Calculated properties

Compound, Symmetry, Functional, Remark, r²SCAN barrier height Eb for dissociative chemisorption of gaseous H₂S [eV]
NdPd₂Ge(201) slab, Pnma, DFT (r2SCAN), on (201), 0.00
Ba₂Pd₃P₃(116) slab, Immm, DFT (r2SCAN), "on (116), with the saddle 0.72 eV below the gas", 0.00
Ca₃Pd₇B₂(0001) slab, R3̄m, "the study of a molecule's splitting in DFT (r²SCAN, on a path from the gas that only a learned potential relaxed)", on (0001), 0.00
YPd₆Cd₅(001) slab, P2/m, DFT (r2SCAN), "on (001), with the saddle 0.04 eV below the gas", 0.00